DFT results

We ran r2SCAN on germanium substituting for aluminum (Ge_{Al}) (site 2 of 2) in Ti4CuAl3 in P4/mmm, tetragonal (substituted fraction x = 1/12) and found that its substitution energy is -0.16 eV.
When tin substituting for bismuth (Sn_{Bi}) in LiGeBiTe3 in P3m1, trigonal (substituted fraction x = 1/4) is calculated with HSE06 (remark: doubtful: it includes the strain energy of another functional's geometry), the substitution energy is 0.35 eV.
We ran PBEsol on Cu substituting for Mn in CrMnPd6 in P4/mmm (1 in 4) and found that its substitution energy is 0.52 eV.
When lead substituting for indium (Pb_{In}) (6-fold site) in InSe in Pmmn, orthorhombic (substituted fraction x = 1/12) is calculated with LDA (remark: doubtful: it includes the strain energy of another functional's geometry), the substitution energy is 0.06 eV.
When nickel substituting for silicon (Ni_{Si}) in Cr3Si-type Mo3Si (substituted fraction x = 1/8) is calculated with r2SCAN, the substitution energy is 1.16 eV.
When barium substituting for calcium (Ba_{Ca}) in Ca2PtNi3 in R-3m, rhombohedral (substituted fraction x = 1/8) is calculated with LDA (remark: doubtful: it includes the strain energy of another functional's geometry), the substitution energy is 1.11 eV.
We ran HSE06 on oxygen substituting for nitrogen (O_{N}) in V3AsN in Cmcm, orthorhombic (substituted fraction x = 1/6) and found that its substitution energy is -0.93 eV.
When chlorine substituting for nitrogen (Cl_{N}) (site 3 of 3) in TaNbCN in P3m1, trigonal (substituted fraction x = 1/12) is calculated with HSE06, the substitution energy is 5.05 eV.
We ran PBEsol on aluminum substituting for gallium (Al_{Ga}) in Pd5GaP in P4/mmm, tetragonal (substituted fraction x = 1/4) and found that its substitution energy is -0.65 eV.
We ran PET-OMat-S (machine-learned potential) on zinc substituting for indium (Zn_{In}) in Ba2In2O5 in C2/c, monoclinic (substituted fraction x = 1/8) and found that its substitution energy is 1.48 eV.
We ran OFR2 on bismuth substituting for tin (Bi_{Sn}) in Ni3Sn in I4/mmm, tetragonal (substituted fraction x = 1/8) (remark: doubtful: it includes the strain energy of another functional's geometry) and found that its substitution energy is 1.35 eV.
When calcium substituting for copper (Ca_{Cu}) in wurtzite-stannite Cu2ZnGeS4 (substituted fraction x = 1/8) is calculated with SevenNet-l3i5 (machine-learned potential), the substitution energy is -2.51 eV.
When antimony substituting for palladium (Sb_{Pd}) in TaPd2 in Immm, orthorhombic (substituted fraction x = 1/18) is calculated with r²SCAN+rVV10 (remark: doubtful: it includes the strain energy of another functional's geometry), the substitution energy is 0.74 eV.
We ran r²SCAN+rVV10 on Fe substituting for V in Ta2NbVN4 in P-6m2 (1 in 4) and found that its substitution energy is 2.92 eV.
When lead substituting for magnesium (Pb_{Mg}) in MgY3O in R-3m, rhombohedral (substituted fraction x = 1/7) is calculated with LDA (remark: doubtful: it includes the strain energy of another functional's geometry), the substitution energy is -1.80 eV.
We ran OFR2 on Nb substituting for Mo in VMoO5 in P4/n (1 in 4) (remark: doubtful: it includes the strain energy of another functional's geometry) and found that its substitution energy is -2.17 eV.
When Sr substituting for Ba in BaP3 in P21/c (1 in 8) is calculated with PBEsol, the substitution energy is 0.31 eV.
When gallium substituting for lead (Ga_{Pb}) (site 2 of 2) in LiIrPb2O6 in R3, rhombohedral (substituted fraction x = 1/8) is calculated with PET-OMAD-S (machine-learned potential), the substitution energy is -1.03 eV.
When Ru substituting for Os in α-OsP4 in P21/c (1 in 6) is calculated with LDA (remark: doubtful: it includes the strain energy of another functional's geometry), the substitution energy is -0.35 eV.
We ran HSE06 on Au substituting for Cu in Zr2CuS4 in I41/amd (1 in 4) (remark: doubtful: it includes the strain energy of another functional's geometry) and found that its substitution energy is 1.10 eV.
We ran rMS-RPBEl on bismuth substituting for arsenic (Bi_{As}) (site 4 of 4) in Zr7As4 in P-1, triclinic (substituted fraction x = 1/16) (remark: doubtful: it includes the strain energy of another functional's geometry) and found that its substitution energy is 2.10 eV.
We ran r2SCAN on lithium substituting for silicon (Li_{Si}) in ZrSiO4 in I4_1/amd, tetragonal (substituted fraction x = 1/6) and found that its substitution energy is 10.82 eV.
When iodine substituting for tellurium (I_{Te}) (site 6 of 7) in Mo3VSeTe7 in P3m1, trigonal (substituted fraction x = 1/21) is calculated with TM (remark: doubtful: it includes the strain energy of another functional's geometry), the substitution energy is -0.06 eV.
We ran PBEsol on Cd substituting for Ag in Ag2GeS3 in Cm (1 in 12) and found that its substitution energy is -0.25 eV.
We ran AM05 on tin substituting for antimony (Sn_{Sb}) (site 1 of 3) in Al6P2AsSb3 in P3m1, trigonal (substituted fraction x = 1/12) (remark: doubtful: it includes the strain energy of another functional's geometry) and found that its substitution energy is 0.93 eV.
When phosphorus substituting for nickel (P_{Ni}) in O1-NiO2 (substituted fraction x = 1/9) is calculated with r²SCAN+rVV10, the substitution energy is -3.84 eV.
When phosphorus substituting for carbon (P_{C}) (next to 1 Si, 2 Ti and 1 W) in WTi2SiC4 in Pm, monoclinic (substituted fraction x = 1/16) is calculated with r2SCAN, the substitution energy is 0.16 eV.
When tantalum substituting for niobium (Ta_{Nb}) (12-fold site) in Nb5Se4 in I4/m, tetragonal (substituted fraction x = 1/15) is calculated with optB88-vdW (remark: doubtful: it includes the strain energy of another functional's geometry), the substitution energy is 0.21 eV.
We ran r2SCAN on zinc on a lattice site (Zn_{Mn}) (site 3 of 4) in Mn in I-43m, cubic (substituted fraction x = 1/29) (remark: doubtful: the cells may be in different spin or electronic states, so their differences needn't come from the stated change) and found that its substitution energy is 0.51 eV.
When tin substituting for cobalt (Sn_{Co}) in L12 TiCo3 (substituted fraction x = 1/24) is calculated with r2SCAN (remark: doubtful: the cells may differ in a second way, such as a distortion that only some of them made, so their differences needn't come from the stated change), the substitution energy is 0.53 eV.
When antimony substituting for sulfur (Sb_{S}) in Fr2MgS2 in Ibam, orthorhombic (substituted fraction x = 1/12) is calculated with PBEsol, the substitution energy is 3.17 eV.
We ran r²SCAN+rVV10 on sulfur substituting for arsenic (S_{As}) (next to 3 As and 1 Fe) in FeAs4 in C2/m, monoclinic (substituted fraction x = 1/24) (remark: doubtful: the reference from which the result counts may be unsound) and found that its substitution energy is 0.58 eV.